Computed values

1. Si, pair made of the vacancy and a substitutional N atom, charge 0, spin 1/2, about Cs symmetry, nucleus: Si with 4 Si at 2.34 to 2.38 Å, 5.9 Å from the atom with the most spin, mean of 2 alike: DD-PBE0 on HSE06 geometries net spin on the atom (in its Voronoi cell) 0.027 electrons
2. 4H-SiC [P63mc], O on C's site next to interstitial O, 4H polytype, charge +1, spin 1/2, on the hexagonal site of C, about Cs symmetry, nucleus: Si with 4 C at 1.86 to 1.89 Å, 2.97 Å from the atom with the most spin, mean of 2 alike: r²SCAN on HSE06 geometries (remark: this charge is never the stable one) net spin on the atom (in its Voronoi cell) 0.016 electrons
3. monoclinic HfO2 [P21/c], N on O's site, charge 0, spin 1/2, on the O site with 3 Hf at a mean 2.08 Å, about C1 symmetry, nucleus: Hf with 6 O at 2.03 to 2.25 Å and 1 N at 2.18 Å, 2.18 Å from the atom with the most spin: r²SCAN on HSE06 geometries (remark: this charge is never the stable one) net spin on the atom (in its Voronoi cell) -0.007 electrons
4. rutile SnO₂ [P4₂/mnm], N at the O position, charge +2, spin 1/2, about C1 symmetry, nucleus: Sn with 6 O at 2.04 to 2.09 Å, 4.31 Å from the atom with the most spin: PBEsol on HSE06 geometries (remark: this charge is never the stable one) net spin on the atom (in its Voronoi cell) 0.000 electrons
5. α-quartz SiO2 [P3221], Pt on Si's site, charge +1, spin 1/2, about C2 symmetry, nucleus: Si with 4 O at 1.59 to 1.68 Å, 3.13 Å from the atom with the most spin, mean of 2 alike: r²SCAN on HSE06 geometries (remark: the ground state is unsure) net spin on the atom (in its Voronoi cell) 0.001 electrons
6. beta-Si3N4 [P63/m], C on Si's site next to O on N's site, charge -2, spin 1/2, on the N site with 3 Si at a mean 1.74 Å, about C1 symmetry, nucleus: Si with 1 O at 1.64 Å, 3 N at 1.75 to 2.08 Å and 1 C at 1.95 Å, 1.95 Å from the atom with the most spin: r²SCAN on HSE06 geometries net spin on the atom (in its Voronoi cell) -0.008 electrons
7. α-Al₂O₃, interstitial W, charge +1, spin 1/2, about Ci symmetry, nucleus: W with 6 O at 2.13 to 2.15 Å and 2 Al at 2.28 Å, part of the defect and with the most spin: DD-PBE0 on HSE06 geometries net spin on the atom (in its Voronoi cell) 0.723 electrons
8. InP, In vacancy, charge 0, spin 1/2, about Cs symmetry, nucleus: P with 4 In at 2.54 to 2.60 Å, 2.6 Å from the atom with the most spin, mean of 2 alike: r²SCAN on HSE06 geometries (remark: a lower, rearranged state exists; the state is in doubt) net spin on the atom (in its Voronoi cell) 0.064 electrons
9. zincblende Si₀.₅Ge₀.₅, pair made of the Si vacancy and C at the Si position, an ordered alloy, charge +1, spin 1/2, about Cs symmetry, nucleus: Si with 4 Ge at 2.39 to 2.44 Å, 5.63 Å from the atom with the most spin: HSE06 (remark: sensitive to the k-mesh) net spin on the atom (in its Voronoi cell) 0.020 electrons, net s spin on the atom (in its PAW sphere) 0.002 electrons, net p spin on the atom (in its PAW sphere) 0.008 electrons